Simulation summary

Q: What does r2SCAN+U give for VBeSi2O6 (C2/c, monoclinic)?
A: The E_f is -2.89 eV per atom.

Q: What does DFT (r2SCAN) give for GaTi4C2Se (P-6m2, hexagonal)?
A: The Ti 3d orbital occupancy per atom is 2.8, the barycentre of the filled part of the Ti 3d band referenced to the Fermi energy is -2.59 eV, the Ga 4s orbital occupancy per atom is 1.3, the barycentre of the filled part of the Ga 4s band referenced to the Fermi energy is -5.81 eV, the Ga 4p orbital occupancy per atom is 2.3 and the barycentre of the filled part of the Ga 4p band referenced to the Fermi energy is -2.29 eV.

Task: estimate the DFT (r2SCAN) result for the calcium zinc germanide CaZn2Ge2 (I4/mmm, tetragonal).
Answer: absorption cross section per unit volume of a small sphere in water from 400 to 700 nm 9.2 μm²/μm³ and absorption cross section per unit volume of a small sphere in water from 700 to 1350 nm 4.7 μm²/μm³

Q: What does r2SCAN+U+rVV10 give for the indium chromium tin fluoride InCrSnF6 (P3m1, trigonal)?
A: The minimum Cr–F interatomic distance is 1.88 Å, the minimum Sn–F interatomic distance is 2.18 Å and the minimum In–F interatomic distance is 2.45 Å.

Task: estimate the r2SCAN+U shifted to the HSE06 gap result for the lithium chromium tantalum oxide Li4CrTaO6 (C2, monoclinic).
Answer: long-wavelength index of refraction 1.95, ε∞ 3.81, n(589 nm) 1.99, birefringence Δn at long wavelengths 0.089, optical anisotropy Δn (589 nm) 0.098 and Abbe number Vd 38

Task: estimate the DFT (r2SCAN) result for the Hf-Ir-Sn compound Hf6IrSn (R-3, rhombohedral).
Answer: reflectance at 450 nm 50 %, reflectance at 550 nm 56 %, reflectance at 633 nm 56 % and reflectance at 650 nm 56 %

Q: What does DFT (r2SCAN) give for the Ba-Pt-Sn compound Ba3Pt7Sn2 (R-3m, rhombohedral)?
A: The free-carrier plasma frequency is 3.48 eV, the Fermi-surface rms average of vF is 5.34 ×10⁵ m/s, the λ × ρ0 is 22.9 ×10⁻¹⁶ Ω m², the smallest principal plasma frequency is 2.40 eV, the maximum Drude plasma frequency is 4.98 eV and the product of bulk resistivity and mean free path (ρ0λ) along the optimal axis is 12.0 ×10⁻¹⁶ Ω m².

Q: What does r2SCAN+rVV10 give for the cesium yttrium titanium selenide CsYTiSe4 (P21/m, monoclinic)?
A: The DOS effective mass md* of the conduction band is 3.0 m_0, the conduction band effective density of states Nc at 300 K is 1.3e+20 cm⁻³, the E_CB2 − E_CB1 is 0.07 eV, the effective hole mass is 1.2 m_0, the hole DOS effective mass is 2.7 m_0 and the effective density of states at the valence band edge at 300 K is 1.1e+20 cm⁻³.

Q: What does DFT (r2SCAN) give for NaAgInF6 (P42nm)?
A: The DOS effective mass md* of the conduction band is 9.1 m_0, the conduction band effective density of states Nc at 300 K is 6.9e+20 cm⁻³, the energy offset of the next same-spin conduction band is 0.00 eV, the hole DOS effective mass is 34 m_0, the effective density of states at the valence band edge at 300 K is 4.9e+21 cm⁻³ and the splitting between the top valence band and the next same-spin band is 0.00 eV.

Q: What does DFT (r2SCAN) give for the lanthanum nickel gold antimonide La2Ni3AuSb4 (P-4m2, tetragonal)?
A: The average partial charge on lanthanum by Bader partitioning is 1.56 e, the average partial charge on nickel by Bader partitioning is -0.37 e, the average partial charge on gold by Bader partitioning is -0.84 e and the average partial charge on antimony by Bader partitioning is -0.29 e.

Q: What does r2SCAN+U give for MnAsO4 (Pnc2, orthorhombic)?
A: The computed minimum vertical gap between the valence and conduction bands is 0.52 eV.

Q: What does DFT (r2SCAN) give for the Ca-Y-Au compound CaY3Au2 (Pmc21, orthorhombic)?
A: The imaginary dielectric function ε2 (interband only) at 0.5 eV is 58, the imaginary dielectric function ε2 (interband only) at 0.75 eV is 35, the imaginary dielectric function ε2 (interband only) at 1 eV is 22, the imaginary dielectric function ε2 (interband only) at 1.25 eV is 18, the imaginary dielectric function ε2 (interband only) at 1.5 eV is 18 and the imaginary dielectric function ε2 (interband only) at 2 eV is 15.

Task: estimate the DFT (r2SCAN) result for Ag8TiSe6 (Pmn21).
Answer: atomic volume 22.5 Å³/atom

Task: estimate the DFT (r2SCAN) result for the Ag-In-Sn compound AgIn12Sn6 (R-3, rhombohedral).
Answer: electronic DOS at the Fermi energy 0.43 per eV per atom

Task: estimate the r2SCAN+rVV10 shifted to the HSE06 gap result for the rubidium sodium thorium telluride Rb2Na2ThTe4 (C2/m, monoclinic).
Answer: computed absorption onset relative to the band gap 0.24 eV, lowest photon energy with direct absorption coefficient α_dir ≥ 10 μm⁻¹ 2.98 eV, direct-transition absorption coefficient α(589 nm) 0.11 per μm and ideal solar conversion efficiency of a 0.5 micron thick PV cell without phonon-assisted absorption 15.2 %

Task: estimate the DFT (r2SCAN) result for La2MgRh4Si3 (P-4m2).
Answer: reflectance at 450 nm 48 %, reflectance at 550 nm 48 %, reflectance at 633 nm 49 % and reflectance at 650 nm 49 %

Task: estimate the r2SCAN+U result for SrFeTeO6 (C2).
Answer: electric field gradient Vzz at Sr -4.88 ×10²¹ V/m², Sr-site field-gradient asymmetry parameter 0.31, Sr quadrupolar coupling constant CQ (absolute value) 36.0 MHz, highest ν_NQR(Sr) 5.95 MHz, electric field gradient Vzz at Fe 1.55 ×10²¹ V/m² and Fe-site field-gradient asymmetry parameter 0.76

Q: What does DFT (r2SCAN) give for the La-Ag-Ga-Al compound LaAgGaAl2 (Imm2, orthorhombic)?
A: The La 5d orbital occupancy per atom is 2.2, the barycentre of the filled part of the La 5d band referenced to the Fermi energy is -2.10 eV, the La 4f orbital occupancy per atom is 0.1, the barycentre of the filled part of the La 4f band referenced to the Fermi energy is -1.63 eV, the Ag 4d orbital occupancy per atom is 9.7 and the barycentre of the filled part of the Ag 4d band referenced to the Fermi energy is -5.40 eV.

Q: What does DFT (r2SCAN) give for Cu2C2N3H2Cl2 (Imma)?
A: The magnetic moment per atom is 0.09 μB/atom.

Task: estimate the DFT (r2SCAN) result for the Sc-Zr-Zn compound ScZr2Zn6 (P6/mmm, hexagonal).
Answer: real part of the dielectric function at 633 nm -2.3 and absorptive part ε2 of the complex permittivity for 633 nm light 13

Task: estimate the r2SCAN+U result for the barium nickel rhenium oxide Ba2NiReO6 (Fm-3m, cubic).
Answer: Ba 5p orbital occupancy per atom 5.9, barycentre of the filled part of the Ba 5p band referenced to the Fermi energy -12.64 eV, Ni 3d orbital occupancy per atom 8.1, barycentre of the filled part of the Ni 3d band referenced to the Fermi energy -5.22 eV, Re 5d orbital occupancy per atom 4.0 and barycentre of the filled part of the Re 5d band referenced to the Fermi energy -6.20 eV

Q: What does r2SCAN shifted to the HSE06 gap + spin-orbit coupling give for Ba2SiPo2S2 (P21/m, monoclinic)?
A: The computed absorption onset relative to the band gap is 0.42 eV, the lowest photon energy with direct absorption coefficient α_dir ≥ 10 μm⁻¹ is 2.23 eV, the direct-transition absorption coefficient α(589 nm) is 5.5 per μm and the ideal solar conversion efficiency of a 0.5 micron thick PV cell without phonon-assisted absorption is 21.0 %.

Task: estimate the r2SCAN+rVV10 result for Ba6TeS5 (C2/m).
Answer: bulk modulus B0 43 GPa

Task: estimate the DFT (r2SCAN) result for the copper silicide Cu7Si2 (P-3m1, trigonal).
Answer: imaginary dielectric function ε2 (interband only) at 3 eV 15 and imaginary dielectric function ε2 (interband only) at 5 eV 7.0